DFT results

formula	symmetry	case	functional	remark	result
BaSr4Ca4	I4/mmm	neutral Ba-on-Sr antisite defect, 27-atom cell, from the pure elements	PBEsol	-	ΔEf 0.04 eV
Ti4CrN5	I4/mmm	(110) slab, 8.4 Å film	HISS	not the ground state	theoretical band-gap energy 0.00 eV
MnNi6Al	P4/mmm	-	PBEsol+DMFT	-	largest screened d-shell local moment in the paramagnetic phase 3.411 Bohr magnetons; largest instantaneous d-electron local moment 3.607 Bohr magnetons
Nb2Ru3In	P4/mmm	-	r²SCAN	-	DOS within ~0.2 eV of EF 0.826 states/eV per atom